* RhPt3 [P4/mmm]: SCAN+rVV10 (remark: doubtful) Fermi velocity averaged over the Fermi surface 3.569 10⁵ m/s
* SrCa2Si [P4/mmm, tetragonal]: HSE12s Fermi velocity averaged over the Fermi surface 3.678 10⁵ m/s, GH 15.78 GPa, Hill Young's modulus EH 38.54 GPa, c11 54.43 GPa, c12 0.44 GPa, c13 14.65 GPa
* ZnSbAs2 [Cm, monoclinic]: PBEsol+SOC (remark: doubtful) Fermi velocity averaged over the Fermi surface 7.375 10⁵ m/s
* CaYAgZn [F-43m, cubic]: HSE06 hybrid DFT (remark: doubtful) Fermi velocity averaged over the Fermi surface 5.866 10⁵ m/s
* Y2RuZn [P4/mmm]: GGA-PBEsol (remark: doubtful) Fermi velocity averaged over the Fermi surface 4.596 10⁵ m/s
* SrMg2Lu [P4/mmm]: WC+SOC (remark: doubtful) Fermi velocity averaged over the Fermi surface 2.762 10⁵ m/s
* AgCuIn2 [Amm2, orthorhombic]: GGA-PBEsol (remark: doubtful) Fermi velocity averaged over the Fermi surface 11.60 10⁵ m/s
* BiSbAs2 [R3m, rhombohedral]: DFT-LDA (remark: doubtful) Fermi velocity averaged over the Fermi surface 5.038 10⁵ m/s
* LaPt3 [Pm-3m, cubic]: WC+SOC (remark: doubtful) Fermi velocity averaged over the Fermi surface 3.827 10⁵ m/s
* PdIn [P6_3/mmc, hexagonal]: GGA-PBEsol (remark: doubtful) Fermi velocity averaged over the Fermi surface 8.664 10⁵ m/s
* PdNiAuIn [Pmmm, orthorhombic], -2% biaxial strain in the (001) plane: rev-vdW-DF2 (remark: doubtful) Fermi velocity averaged over the Fermi surface 4.200 10⁵ m/s
* L12 Pt3Ti [Pm-3m]: GGA-PBEsol Fermi velocity averaged over the Fermi surface 2.447 10⁵ m/s
* Au3Li [P4/mmm, tetragonal]: HISS (remark: doubtful) Fermi velocity averaged over the Fermi surface 12.27 10⁵ m/s
* In2SbS [P4/mmm, tetragonal]: HISS (remark: doubtful) Fermi velocity averaged over the Fermi surface 11.14 10⁵ m/s
* Sc2PtAg [P4/mmm]: PBEsol+SOC Fermi velocity averaged over the Fermi surface 4.803 10⁵ m/s
* BaCa2Al [P4/mmm, tetragonal], on the lattice of BaCa2Mg: r2SCAN meta-GGA Fermi velocity averaged over the Fermi surface 3.441 10⁵ m/s, direction-averaged Drude plasma frequency 3.670 eV, bare in-plane plasma frequency ωp,ab 3.744 eV, ωp ∥ c 3.517 eV, direction-averaged resistivity scaling figure of merit (ρ0λ) 16.98 10⁻¹⁶ Ω m², basal-plane ρλ 17.27 10⁻¹⁶ Ω m²
* BaCaAuGa [R3m, rhombohedral], on the lattice of BaCaIrGa: HSE06 hybrid DFT (remark: doubtful) Fermi velocity averaged over the Fermi surface 3.455 10⁵ m/s
* CaCd2In [Fm-3m, cubic], on the lattice of CaAg2In: DFT-LDA (remark: doubtful) Fermi velocity averaged over the Fermi surface 10.79 10⁵ m/s
* CdGa [P-6m2, hexagonal]: WC (remark: doubtful) Fermi velocity averaged over the Fermi surface 11.58 10⁵ m/s
* Au3Cu [Pm-3m]: GGA-PBEsol Fermi velocity averaged over the Fermi surface 8.201 10⁵ m/s, direction-averaged Drude plasma frequency 6.966 eV, direction-averaged resistivity scaling figure of merit (ρ0λ) 10.83 10⁻¹⁶ Ω m²
* LiMg [P-6m2]: OFR2 (remark: doubtful) Fermi velocity averaged over the Fermi surface 8.286 10⁵ m/s
* CaZrIr2 [P4/mmm, tetragonal], -3% biaxial strain in the (001) plane: SOGGA (remark: doubtful) Fermi velocity averaged over the Fermi surface 7.138 10⁵ m/s
* CaNiLiGa [R3m, rhombohedral], on the lattice of SrNiLiGa: HSE06 hybrid DFT (remark: doubtful) Fermi velocity averaged over the Fermi surface 4.932 10⁵ m/s
* omega-phase titanium, +2.4% uniaxial strain along [1-100]: vdW-DF-cx Fermi velocity averaged over the Fermi surface 2.035 10⁵ m/s
* Sc2RhAu [P4/mmm]: HSE06 hybrid DFT Fermi velocity averaged over the Fermi surface 6.616 10⁵ m/s, GH 48.72 GPa, Hill Young's modulus EH 129.6 GPa, c11 209.3 GPa, c12 73.86 GPa, c13 105.2 GPa
* L1₂-ordered Pd3Ag, -0.75% biaxial strain in the (001) plane: MN12-SX (remark: doubtful) Fermi velocity averaged over the Fermi surface 6.040 10⁵ m/s
* SnAgGe [F-43m, cubic], on the lattice of SnPtGe: r2SCAN meta-GGA (remark: doubtful) Fermi velocity averaged over the Fermi surface 9.811 10⁵ m/s
* BaSbSi [P-6m2], on the lattice of BaGeSi: rev-vdW-DF2 (remark: doubtful) Fermi velocity averaged over the Fermi surface 7.027 10⁵ m/s
* diniobium carbide (Nb2C) [P-3m1, trigonal]: DFT-LDA (remark: doubtful) Fermi velocity averaged over the Fermi surface 2.788 10⁵ m/s
* RhPtZnGa [Pmmm, orthorhombic]: BLYP (remark: doubtful) Fermi velocity averaged over the Fermi surface 5.593 10⁵ m/s
* La2IrNi [R3m]: HSEsol (remark: doubtful) Fermi velocity averaged over the Fermi surface 3.156 10⁵ m/s
* V2MoCu [Fm-3m, cubic]: r²SCAN+SOC (remark: doubtful) Fermi velocity averaged over the Fermi surface 2.351 10⁵ m/s